| Compound | Symmetry | Functional | Result |
|---|---|---|---|
| rhombohedral ScInTe2 | R-3m | r2SCAN+rVV10 | Λ50 at 300 K (phonon BTE, r2SCAN) 9.7 nm; τ_4ph⁻¹/τ_tot⁻¹ for heat-carrying modes (r2SCAN-BTE, T = 300 K) 20.2 % |
| tetragonal FeTa2O6 | P42/mnm | DFT-r2SCAN | Λ50 at 300 K (phonon BTE, r2SCAN) 21.5 nm; τ_4ph⁻¹/τ_tot⁻¹ for heat-carrying modes (r2SCAN-BTE, T = 300 K) 10.0 % |
| monoclinic HgSnS3 | P21/m | r2SCAN+rVV10 | Λ50 at 300 K (phonon BTE, r2SCAN) 10.0 nm; lattice contribution to the thermal conductivity at 300 K (directional average, single isotope per element, r2SCAN + BTE) 1.55 W/m·K; τ_4ph⁻¹/τ_tot⁻¹ for heat-carrying modes (r2SCAN-BTE, T = 300 K) 18.3 %; largest principal value of the r2SCAN BTE lattice thermal conductivity tensor at 300 K 2.80 W/m·K |
| hetaerolite (ZnMn2O4) | - | DFT-r2SCAN | Λ50 at 300 K (phonon BTE, r2SCAN) 123.1 nm; τ_4ph⁻¹/τ_tot⁻¹ for heat-carrying modes (r2SCAN-BTE, T = 300 K) 6.0 % |
| monoclinic Bi2Te2O5(TeO3)2 | P21/c | DFT-r2SCAN | Λ50 at 300 K (phonon BTE, r2SCAN) 4.2 nm; τ_4ph⁻¹/τ_tot⁻¹ for heat-carrying modes (r2SCAN-BTE, T = 300 K) 19.4 % |
| Gd2O2Te | I4/mmm | DFT-r2SCAN | Λ50 at 300 K (phonon BTE, r2SCAN) 6.5 nm; τ_4ph⁻¹/τ_tot⁻¹ for heat-carrying modes (r2SCAN-BTE, T = 300 K) 9.2 % |
| tetragonal Cu3GaS4 | I-42m | DFT-r2SCAN | Λ50 at 300 K (phonon BTE, r2SCAN) 248.8 nm; τ_4ph⁻¹/τ_tot⁻¹ for heat-carrying modes (r2SCAN-BTE, T = 300 K) 19.3 % |
| cubic TlP | F-43m | DFT-r2SCAN | Λ50 at 300 K (phonon BTE, r2SCAN) 641.1 nm; τ_4ph⁻¹/τ_tot⁻¹ for heat-carrying modes (r2SCAN-BTE, T = 300 K) 38.0 % |
| tetragonal SrMn2P2 | I4/mmm | DFT-r2SCAN | Λ50 at 300 K (phonon BTE, r2SCAN) 17.5 nm; τ_4ph⁻¹/τ_tot⁻¹ for heat-carrying modes (r2SCAN-BTE, T = 300 K) 13.8 % |
| orthorhombic La2ZrO5 | Pnma | DFT-r2SCAN | Λ50 at 300 K (phonon BTE, r2SCAN) 21.9 nm; lattice contribution to the thermal conductivity at 300 K (directional average, single isotope per element, r2SCAN + BTE) 1.94 W/m·K; τ_4ph⁻¹/τ_tot⁻¹ for heat-carrying modes (r2SCAN-BTE, T = 300 K) 13.7 % |
| rhombohedral CdIn4Sb4Se | R3m | DFT-r2SCAN | Λ50 at 300 K (phonon BTE, r2SCAN) 168.8 nm; τ_4ph⁻¹/τ_tot⁻¹ for heat-carrying modes (r2SCAN-BTE, T = 300 K) 18.9 % |
| monoclinic Rb3MnO3 | P21/c | DFT-r2SCAN | Λ50 at 300 K (phonon BTE, r2SCAN) 12.2 nm; τ_4ph⁻¹/τ_tot⁻¹ for heat-carrying modes (r2SCAN-BTE, T = 300 K) 10.0 % |
| trigonal Tm6MnGe2S14 | P3 | DFT-r2SCAN | Λ50 at 300 K (phonon BTE, r2SCAN) 39.5 nm; τ_4ph⁻¹/τ_tot⁻¹ for heat-carrying modes (r2SCAN-BTE, T = 300 K) 5.9 % |
| trigonal LaMnSbO6 | P312 | DFT-r2SCAN | Λ50 at 300 K (phonon BTE, r2SCAN) 28.8 nm; τ_4ph⁻¹/τ_tot⁻¹ for heat-carrying modes (r2SCAN-BTE, T = 300 K) 4.7 % |
| tetragonal Ac2SnTe | I41/amd | r2SCAN+rVV10 | Λ50 at 300 K (phonon BTE, r2SCAN) 57.3 nm; τ_4ph⁻¹/τ_tot⁻¹ for heat-carrying modes (r2SCAN-BTE, T = 300 K) 12.5 % |
| orthorhombic BaLaSmCuO5 | Cmmm | r2SCAN+rVV10 | Λ50 at 300 K (phonon BTE, r2SCAN) 18.1 nm; τ_4ph⁻¹/τ_tot⁻¹ for heat-carrying modes (r2SCAN-BTE, T = 300 K) 7.8 % |
| rhombohedral Mn3TeO6 | R-3 | DFT-r2SCAN | Λ50 at 300 K (phonon BTE, r2SCAN) 25.0 nm; τ_4ph⁻¹/τ_tot⁻¹ for heat-carrying modes (r2SCAN-BTE, T = 300 K) 10.1 % |
| hexagonal FeInO3 | P63/mmc | DFT-r2SCAN | Λ50 at 300 K (phonon BTE, r2SCAN) 73.4 nm; τ_4ph⁻¹/τ_tot⁻¹ for heat-carrying modes (r2SCAN-BTE, T = 300 K) 3.6 % |
| Sc3AsTe3 | P21/m | r2SCAN+rVV10 | Λ50 at 300 K (phonon BTE, r2SCAN) 42.2 nm; τ_4ph⁻¹/τ_tot⁻¹ for heat-carrying modes (r2SCAN-BTE, T = 300 K) 4.8 % |
| Y2SnTe | P4/mmm | r2SCAN+rVV10 | Λ50 at 300 K (phonon BTE, r2SCAN) 45.8 nm; τ_4ph⁻¹/τ_tot⁻¹ for heat-carrying modes (r2SCAN-BTE, T = 300 K) 13.0 % |
| rhombohedral Sn2O3 | R-3 | r2SCAN+rVV10 | Λ50 at 300 K (phonon BTE, r2SCAN) 186.3 nm; lattice contribution to the thermal conductivity at 300 K (directional average, single isotope per element, r2SCAN + BTE) 19.97 W/m·K; τ_4ph⁻¹/τ_tot⁻¹ for heat-carrying modes (r2SCAN-BTE, T = 300 K) 4.1 %; isotope effect P = κ_pure/κ_nat − 1 on the lattice thermal conductivity at 300 K in vdW-corrected r2SCAN 2.5 % |
| rhombohedral Hf6ON | R-3 | DFT-r2SCAN | Λ50 at 300 K (phonon BTE, r2SCAN) 41.3 nm; τ_4ph⁻¹/τ_tot⁻¹ for heat-carrying modes (r2SCAN-BTE, T = 300 K) 7.0 % |
| monoclinic Gd2MoO6 | C2/c | DFT-r2SCAN | Λ50 at 300 K (phonon BTE, r2SCAN) 26.4 nm; τ_4ph⁻¹/τ_tot⁻¹ for heat-carrying modes (r2SCAN-BTE, T = 300 K) 5.0 % |
| rhombohedral In6IrO12 | R-3 | DFT-r2SCAN | Λ50 at 300 K (phonon BTE, r2SCAN) 51.1 nm; τ_4ph⁻¹/τ_tot⁻¹ for heat-carrying modes (r2SCAN-BTE, T = 300 K) 22.5 % |